r²SCAN+rVV10 gives a substrate-free Hf0.5Zr0.5O2 film 6 cation layers thick, cut parallel to the (010) plane of the antipolar Pbca crystal (Miller indices referred to a 10.0 × 5.2 × 5.1 Å cell, alternating Hf and Zr planes, under +1.5% biaxial strain, clean surfaces) (remark: not checked against measurements; it may have no barrier to the lower form; only metastable) a surface energy (mean of both faces, relative to the equally strained crystal) of 1.94 J/m2, an energy relative to the bulk monoclinic (P21/c) phase without strain of 567.7 meV per cation, an energy above the lowest structure found for this film of 40 meV per cation and a magnitude of the difference between its faces' vacuum levels of 0.04 eV.